First-principles data

Within DFT (r2SCAN), O at the Σ9 (221)[1-10] symmetric tilt grain boundary in fcc Rh (interstitial, 2.31 solute atoms per nm²) is found to have a shortest O-Rh distance of 2.03 Å, a Bader charge of the O solute of -0.88 e and an expansion normal to the boundary, relative to the clean one of 0.12 Å.

NO on Mo(111) (1.2 nm² cell) was studied in r2SCAN+rVV10//rev-vdW-DF2, where its mean adsorption energy per adsorbate (negative if bound) (0.8 per nm²) equals -3.62 eV, its mean adsorption energy per adsorbate (negative if bound) (3.3 per nm²) equals -3.77 eV, its mean adsorption energy per adsorbate (negative if bound) (7.5 per nm²) equals -3.49 eV and its mean adsorption energy per adsorbate (negative if bound) (9.2 per nm²) equals -3.23 eV.